According to r2SCAN+SOC, trigonal RbCrTe$_2$O$_8$ (P-3) has an electron effective mass of 0.61 m_0.
According to DFT-PBEsol, orthorhombic MnTa$_3$B$_4$ (Pmm2) (lattice parameters set to TiTa$_3$B$_4$ values) has a total magnetic moment per atom of 0.25 μ_B/atom.
According to r2SCAN+D3(BJ), triclinic C$_{16}$H$_4$F$_6$P$_2$O$_2$ (P-1) has an electron effective mass of 3.24 m_0.
According to MACE-MPA-0 (machine-learned potential), CoCu3In4 (P4/mmm) (remark: doubtful: it relaxed to a cell whose proportions differ from the given one's by over 8%) has an elastic stiffness coefficient c$_{44}$ of 15.25 GPa and a Poisson's ratio (Hill) of 0.440.
At the DFT-PBEsol level, tetragonal Mg$_2$Zr$_2$PdPtIn$_2$ (P-4m2) shows a formation enthalpy of -0.51 eV atom⁻¹.
According to evGW0@PBEsol, orthorhombic AsF$_3$ (Ama2) has a calculated electronic band gap of 9.16 eV.
At the WC level, MnAl2Ga (P63/mmc) (spins parallel) shows a calculated electronic band gap of 0.00 eV.
At the SevenNet-l3i5 (machine-learned potential) level, monoclinic CoPt$_3$Pd$_4$ (C2/m) shows a V/N of 15.0 Å3/atom.
According to PET-MAD-S 1.6 (machine-learned potential), tetragonal CuIn$_3$As$_2$Se$_2$ (P-4m2) has a G$_{VRH}$ of 24.33 GPa, an isotropic Young's modulus in the Voigt–Reuss–Hill (VRH) scheme of 63.89 GPa, an elastic stiffness coefficient c$_{11}$ of 97.04 GPa, an elastic stiffness coefficient c$_{12}$ of 28.13 GPa, an elastic stiffness coefficient c$_{13}$ of 46.84 GPa and an elastic stiffness coefficient c$_{33}$ of 74.27 GPa.
At the DFT-HSE06 level, TmCuGe (P63mc) (+1.2% uniaxial strain along [11-20]) shows a total magnetic moment per atom of 0.67 μ_B/atom.
At the DFT-HSE06 level, tetragonal ordered Mg$_{0.5}$Cd$_{0.5}$S (P4/mmm) shows an elastic stiffness coefficient c$_{33}$ of 139.2 GPa, an elastic stiffness coefficient c$_{44}$ of 44.43 GPa, a Poisson's ratio (Hill) of 0.268, an isotropic aggregate V$_P$ of 5.664 km/s, an isotropic aggregate V$_S$ of 3.189 km/s and a Debye temperature from elastic constants of 395.3 K.
According to sX-LDA, triclinic C$_{10}$H$_8$Br$_2$Cl$_2$N$_2$Pd (P-1) (pressure: 1 GPa) (remark: doubtful) has an electron effective mass of 4.85 m_0.